r2SCAN meta-GGA run on LaMgPtAu intermetallic in R3m finished: Fermi-level DOS including spin-orbit effects = 0.38 per eV per atom
r2SCAN meta-GGA run on TaFeRhZn intermetallic in F4̄3m finished: Fermi-level DOS including spin-orbit effects = 0.59 per eV per atom, cohesive energy including spin-orbit coupling = 4.99 eV atom⁻¹
r2SCAN meta-GGA run on VPd₂Pt₆ intermetallic in C2/m finished: Fermi-level DOS including spin-orbit effects = 1.01 per eV per atom
r2SCAN meta-GGA run on hafnium nickel aluminum silicide Hf₂Ni₄AlSi₃ in P4̄m2 finished: Fermi-level DOS including spin-orbit effects = 0.48 per eV per atom, cohesive energy including spin-orbit coupling = 5.53 eV atom⁻¹
r2SCAN meta-GGA run on Au₆InGa intermetallic in P4/mmm finished: Fermi-level DOS including spin-orbit effects = 0.32 per eV per atom
r2SCAN meta-GGA run on TaCoAl in P-62m finished: Fermi-level DOS including spin-orbit effects = 0.14 per eV per atom, cohesive energy including spin-orbit coupling = 5.59 eV atom⁻¹
r2SCAN meta-GGA run on Ti6GaSb2 in P-62m finished: Fermi-level DOS including spin-orbit effects = 0.47 per eV per atom
r2SCAN meta-GGA run on Ag₄SbSe in P4/mmm finished: Fermi-level DOS including spin-orbit effects = 0.17 per eV per atom
r2SCAN meta-GGA run on uranium titanium silicide U₂Ti₃Si₄ in P2₁/c finished: Fermi-level DOS including spin-orbit effects = 0.94 per eV per atom
r2SCAN meta-GGA run on Sc2CoIr in P4/mmm finished: Fermi-level DOS including spin-orbit effects = 0.25 per eV per atom, cohesive energy including spin-orbit coupling = 5.48 eV atom⁻¹
r2SCAN meta-GGA run on Hf₄BSe₅ in C2/m finished: Fermi-level DOS including spin-orbit effects = 0.25 per eV per atom
r2SCAN meta-GGA run on tantalum iron boride Ta₇Fe₃B₈ in P6/mmm finished: Fermi-level DOS including spin-orbit effects = 0.24 per eV per atom, cohesive energy including spin-orbit coupling = 7.18 eV atom⁻¹
r2SCAN meta-GGA run on WMnFeGa intermetallic in F4̄3m finished: Fermi-level DOS including spin-orbit effects = 0.28 per eV per atom
r2SCAN meta-GGA run on NiIrSb in P4/nmm finished: Fermi-level DOS including spin-orbit effects = 0.13 per eV per atom
r²SCAN+rVV10 run on AgSe6I2 in P-1 finished: Fermi-level DOS including spin-orbit effects = 0.55 per eV per atom
r2SCAN meta-GGA run on Ta4Ir5Al in Pmmm finished: Fermi-level DOS including spin-orbit effects = 0.65 per eV per atom, cohesive energy including spin-orbit coupling = 7.24 eV atom⁻¹
r2SCAN meta-GGA run on MgAu2Al2 in Pmmn finished: Fermi-level DOS including spin-orbit effects = 0.28 per eV per atom
r2SCAN meta-GGA run on Ba4In3Sn in Pmm2 finished: Fermi-level DOS including spin-orbit effects = 0.64 per eV per atom
r2SCAN meta-GGA run on Er5Tl3 in P63/mcm finished: Fermi-level DOS including spin-orbit effects = 1.00 per eV per atom
r2SCAN meta-GGA run on Ta4NbMo in C2/m finished: Fermi-level DOS including spin-orbit effects = 1.10 per eV per atom
r2SCAN meta-GGA run on Sr₂Mg₆IrPd intermetallic in Fm3̄m finished: Fermi-level DOS including spin-orbit effects = 0.46 per eV per atom
r2SCAN meta-GGA run on hafnium cobalt phosphide Hf₃Co₄P₄ in Immm finished: Fermi-level DOS including spin-orbit effects = 0.24 per eV per atom, cohesive energy including spin-orbit coupling = 5.52 eV atom⁻¹
r2SCAN meta-GGA run on Mg₃Pd₁₂Pt intermetallic in P4/mmm finished: Fermi-level DOS including spin-orbit effects = 1.13 per eV per atom
r²SCAN+rVV10 run on Pt₂AuBi₄ intermetallic in Fd3̄m finished: Fermi-level DOS including spin-orbit effects = 0.34 per eV per atom
r²SCAN+rVV10 run on Y2ScTe in Amm2 finished: Fermi-level DOS including spin-orbit effects = 0.42 per eV per atom
r2SCAN meta-GGA run on La2ScPt4Ga3 in P-4m2 finished: Fermi-level DOS including spin-orbit effects = 0.58 per eV per atom
r2SCAN meta-GGA run on zirconium tantalum boride ZrTa₂B₄ in Immm finished: Fermi-level DOS including spin-orbit effects = 0.13 per eV per atom, cohesive energy including spin-orbit coupling = 7.42 eV atom⁻¹
r2SCAN meta-GGA run on iridium silicide Ir₂Si₃ in P6₃/mmc finished: Fermi-level DOS including spin-orbit effects = 0.30 per eV per atom, cohesive energy including spin-orbit coupling = 5.91 eV atom⁻¹
r2SCAN meta-GGA run on SrLaAuSn intermetallic in F4̄3m finished: Fermi-level DOS including spin-orbit effects = 0.06 per eV per atom
r2SCAN meta-GGA run on strontium gold silicide Sr₂AuSi₃ in Fmmm finished: Fermi-level DOS including spin-orbit effects = 0.12 per eV per atom
r2SCAN meta-GGA run on La₃RuPt₂ intermetallic in P4/mmm finished: Fermi-level DOS including spin-orbit effects = 0.43 per eV per atom, cohesive energy including spin-orbit coupling = 5.45 eV atom⁻¹
r²SCAN+rVV10 run on Sr₃Sb₂O in Cmcm finished: Fermi-level DOS including spin-orbit effects = 0.16 per eV per atom